{"compound": "bare Au(100) following fluorine adsorption, 11.9 × 10¹⁴ cm⁻² F added", "system": "removal of one surface atom as AuF(g), lateral cell area of 1.34 nm²", "method": "rev-vdW-DF2//r2SCAN+rVV10", "remark": "not checked against measurements; a rebuilt layer, which a real surface needn't reach; an upper bound", "E_rem, lowest value among the sites found, any ligands sourced from the surface [eV]": 2.53}
{"compound": "H transfer to the surface (Si₃H₈* → SiH₃SiH₂SiH₂* + H*) on the Si-terminated (112) slab of tetragonal MoSi₂ with a preadsorbed F layer of 14.5 atoms nm⁻²", "system": "simulation cell of 1.24 nm² in the surface plane", "method": "rev-vdW-DF2", "remark": "this method missed its lab check on clean surfaces' barriers; the surface itself rearranges; the layer rearranges into a lower form than its reference; the layer has a lower arrangement that the search missed; the barrier may be far too high, as the path may not begin at the reactant's lowest pose; counts from the reactant's rearranged layer; the top may be too high, as its layer is in a higher form than the reactant's; may include a further rebuilding of the surface", "activation energy from the adsorbed reactant [eV]": 1.66}
{"compound": "AlN", "system": "substitutional Co impurity at the Al site, charge +1, spin 5/2, about C3v symmetry, nucleus: Co with 4 N at 1.90 Å, part of the defect and with the most spin", "method": "DD-PBE0 on HSE06 geometries", "remark": "not checked against measurements", "⁵⁹Co NQCC [MHz]": 13.5}
{"compound": "monoclinic HfO2", "space_group": "P21/c", "system": "vanadium (V, which isn't a vacancy) on Hf's site, charge +2, spin 1/2, about C1 symmetry, nucleus: Hf with 7 O at 2.02 to 2.21 Å, 2.19 Å from the atom with the most spin", "method": "DFT-HSE06", "remark": "a lower, rearranged state exists", "spin density integrated over the atom's Voronoi cell [electrons]": -0.011, "p-projected spin magnetization within the atom's PAW sphere [electrons]": -0.001, "d-projected spin magnetization within the atom's PAW sphere [electrons]": -0.011}
{"compound": "Ge(001)-2×1 surface without adsorbates", "system": "band of the bend of SiH bonded to two Cl and Ge (the higher in wavenumber of 2 such; one mode per cell) at the reacting site after the step SiH2Cl2(g) → SiHCl2* + H* (at the two atoms of one dimer (bare Ge and bare Ge)), lateral cell size 2.6 nm²", "method": "rev-vdW-DF2", "remark": "not checked against measurements; the product may have lower forms", "IR intensity per cell from the dynamic dipole normal to the surface [km/mol]": 0.0}
{"compound": "Mo-site Si substitution at the coincidence interface joining tetragonal MoSi₂(110) to Ti(0001)", "system": "substituting on the most compressed Mo site, one antisite atom per 0.71 nm², matched at 4:9 surface cells, rotated by 0.1°, Ti strained by 2.8% and 2.5%", "method": "DFT-r2SCAN", "remark": "not checked against measurements; an idealized interface, with no sites tried inside the Ti", "impurity segregation energy with respect to a substitutional lattice site in bulk MoSi₂ (negative if bound) [eV]": -0.99}
{"compound": "GaN(0001̄) with adsorbed H", "system": "reaction AlCH3(g) + H* → AlH(CH3)* (insertion in a surface bond) at a surface N atom, three-quarters of the surface atoms H-terminated, A = 1.05 nm² per cell", "method": "HSE06-D3(BJ)//r2SCAN+rVV10", "remark": "not checked against measurements", "E_ads before reaction (negative = bound) [eV]": -1.85, "energy change on going from the separated reactants to the product [eV]": -2.98}
{"compound": "hydroxylated (0001) surface of α-Al₂O₃ with a bridging OH density of 15.3 nm⁻²", "system": "reaction Co(CO)3(NO) → Co(CO)2(NO)* + CO (neutral ligand's displacement), 1.37 nm² slab cell", "method": "r2SCAN+rVV10", "net Bader charge of the reacting O atom at the saddle point [e]": -1.47, "net Bader charge of the reacting Co atom at the saddle point [e]": 0.82, "net Bader charge of the reacting C atom at the saddle point [e]": 1.13}
{"compound": "uncovered (111) face of copper", "system": "O atom (bonded to C; one of 3 alike) of intact adsorbed Co(CO)3(NO), adsorbed at an areal density of 1.14/nm²", "method": "RPBE ΔSCF on r2SCAN+rVV10 geometries", "remark": "its lab check passed, but had no case like this", "binding energy of the O 1s photoemission line (zero at the Fermi level, calibrated using one measured line) [eV]": 532.31}
{"compound": "β-Ga₂O₃", "space_group": "No. 12", "system": "pair made of a substitutional Zn impurity at the Ga site and a substitutional Zr impurity at the Ga site, charge +1, spin 1/2, on the Ga site with 4 O at a mean 1.84 Å and the Ga site with 6 O at a mean 2.00 Å, about C1 symmetry, nucleus: Ga with 4 O at 1.81 to 1.90 Å, 1.9 Å from the atom with the most spin", "method": "DFT-HSE06", "⁶⁹Ga quadrupole coupling constant [MHz]": 29.8, "EFG asymmetry parameter η": 0.73, "spin density integrated over the atom's Voronoi cell [electrons]": -0.005, "atomic s spin population ρs (PAW sphere) [electrons]": -0.004, "p-projected spin magnetization within the atom's PAW sphere [electrons]": -0.008, "d-projected spin magnetization within the atom's PAW sphere [electrons]": 0.003}
{"compound": "OH-terminated α-cristobalite SiO₂(101) with 4.9 single Si-OH groups per nm²", "system": "band of the bend of OH bonded to Si (mixed with the Si-O stretch of OH bonded to Si; motion of the slab's own bonds; one mode per cell) at the reacting site before the step O-H* + RuCp2 → O-Ru(C5H5)* + CpH, lateral cell size 1.6 nm²", "method": "DFT-PBEsol", "remark": "not checked against measurements; rough, from few k-points", "in-plane IR intensity per cell (x + y) [km/mol]": 110}
{"compound": "amorphous In-Ga-Zn oxide (In:Ga:Zn = 1:3:2)", "system": "O atom (bonded to 2 Ga and 1 Zn; 1.67 Å from the defect) at interstitial H (charge +1; as a hydroxyl; nearest metals Ga at 2.4 Å, Ga at 2.5 Å, Ga at 2.5 Å, Zn at 2.6 Å and In at 3.1 Å)", "method": "DFT-r2SCAN", "remark": "such values missed their lab check; a learned potential made the glass", "¹⁷O quadrupolar coupling constant C_Q [MHz]": 3.47, "EFG asymmetry parameter η": 0.40}
{"compound": "bare Rh(111)", "system": "C atom (bonded to 3 H and Si; one of 3 alike) of intact adsorbed SiMe3(OH), coverage 1.01 per nm²", "method": "RPBE ΔSCF on r2SCAN+rVV10 geometries", "remark": "its lab check passed, but had no case like this", "binding energy of the C 1s photoemission line (zero at the Fermi level, calibrated using one measured line) [eV]": 283.95}
{"compound": "InGaZnO₄", "space_group": "No. 10", "system": "pair made of a substitutional Hf impurity at the In site and F at an interstitial site, cations ordered, In site, first shell of 6 O with mean distance 2.19 Å, m_tot = 1 μB at q = +1 and 0 μB at q = 0, metastable (not lowest-energy) state at q = 0", "method": "DFT-r2SCAN", "ΔQ (+1/0) [amu^½ Å]": 3.63, "maximum ionic displacement between the +1 and 0 charge states [angstrom]": 0.24}
{"compound": "Al vacancy near the SiO₂/Al₀.₂₅Ga₀.₇₅N interface, polar faces of Al₀.₂₅Ga₀.₇₅N", "system": "1.4 Å into the Al0.25Ga0.75N from interface 2, the N face, (000-1), of Al0.25Ga0.75N against SiO2, at a site bonded to 4 N, Fermi level at the VBM of Al0.25Ga0.75N, against fcc Al", "method": "HISS", "remark": "one site in one model; a hybrid's energy for a metal is a doubtful reference; not checked against measurements", "E_form(q = -1) [eV]": 11.42, "E_form(q = -2) [eV]": 13.91, "E_form(q = -3) [eV]": 17.38}
{"compound": "Ni(CH₃CH(CH₃)NC(CH₃)NC(CH₃)CH₃) adsorbed at the (100) face of NiAl with Al termination", "method": "rev-vdW-DF2", "remark": "this method missed its lab check", "reaction energy to form it from solid nickel and gaseous CH₄, NH₃ and H₂ [eV]": 4.39}